DFT results

| formula | space group | case | theory | calculated energy gap [eV] |
|---|---|---|---|---|
| HfZrS3Se | P3m1 | +3.6% biaxial strain in the (0001) plane | optB88-vdW | 0.77 |
| PbBaS2 | R-3m, rhombohedral | - | GW (G₀W₀@PBE) | 2.48 |
| GeSnO4 | Cmmm, orthorhombic | - | WC | 0.32 |
| La2ScAlO6 | Fm-3m | - | GGA-PBEsol | 3.15 |
| ZnCoOS | P3m1, trigonal | biaxial ε∥ = +1.2%, (0001) plane | GGA-PBE | 0.00 |
| SnSi4C5 | P3m1, trigonal | - | HSE06@PBE | 1.71 |
| Pt2NCl | P-4m2, tetragonal | at the lattice parameters of Pt2NBr | SCAN | 0.00 |
| Ti3HfSe8 | P-43m, cubic | - | r²SCAN | 0.31 |